Calculated properties

[r2SCAN+rVV10] Y3BiO6 (Pca21): net magnetic moment = 0.00 μB/atom
[r2SCAN+rVV10] Na2HgSn (P63/mmc), (10-11) surface: work function = 2.85 eV
[r2SCAN] AlGa2InO6 (P21/c): volume = 11.1 Å³/atom
[r2SCAN] In3Li (Pnma): volume = 25.0 Å³/atom
[r2SCAN] FeGaMn (P63/mmc): largest atomic moment = 3.49 μB, magnetisation = 1.75 T, size of the spin polarisation at Fermi level = 70 %, lead of parallel spins over the best other order = 29.3 meV per magnetic atom
[HSE06] Na3O2Rh (Ibam): calculated band gap = 0.00 eV
[r2SCAN+rVV10] STeZn2 (Pmn21): density = 5.15 g/cm³, energy above competing phases = 44 meV/atom, cohesive energy = 2.95 eV/atom
[r2SCAN+DMFT at 600 K] VSe (P63/mmc), double counting: following, bands: r2scan, kelvin: 600: share of one kind of magnetic ion in the states at the poorer edge of the gap by DMFT = 86 %
[r2SCAN+U] CuFeHf2O6 (P-1): volume = 12.2 Å³/atom
[r2SCAN] CCrNi (P21/m): density = 7.28 g/cm³, energy above competing phases = 95 meV/atom, cohesive energy = 5.16 eV/atom, states at Fermi level = 0.66 per eV per atom
[r2SCAN+U] CrO4Ti (I41/a): density = 4.56 g/cm³, energy above competing phases = 50 meV/atom, states at Fermi level = 0.04 per eV per atom
[r2SCAN] AgKNO4Rb (P4): density = 3.39 g/cm³, energy above competing phases = 59 meV/atom, cohesive energy = 3.49 eV/atom
[r2SCAN+U] Al2Co5Fe2Li5O14 (P2/m): formation energy = -2.00 eV/atom
[r2SCAN+U] Fe2MoO5 (P21/m): largest atomic moment = 3.63 μB, magnetisation = 0.00 T, lead of parallel spins over the best other order = -221 meV per magnetic atom
[r2SCAN+U+rVV10] FeHMnO3 (I41/a): formation energy = -1.61 eV/atom
[HSE06] Fe4MgO8Sr (P63/mcm): net magnetic moment = 0.00 μB/atom
[r2SCAN] Hg3Pt (Cmmm): density = 14.16 g/cm³, cohesive energy = 1.80 eV/atom, states at Fermi level = 0.322 per eV per atom
[r2SCAN] La2O4Si (Pc): volume = 16.3 Å³/atom
[r2SCAN+rVV10] Al2MoTe4 (R-3): density = 5.01 g/cm³, energy above competing phases = 121 meV/atom, cohesive energy = 3.69 eV/atom
[r2SCAN] Ag3ScZrTe5 (C2/m): net magnetic moment = 0.00 μB/atom
[r2SCAN+U] BiFeO3 (P213): shear modulus = 46 GPa, Young's modulus = 120 GPa
[r2SCAN] KFe2Sb2 (Cmmm): formation energy = -0.15 eV/atom
[r2SCANh] Li8N24Tc12Ti (P2): formation energy = -0.49 eV/atom
[r2SCAN] AlBBeO4 (Cmcm): volume = 7.3 Å³/atom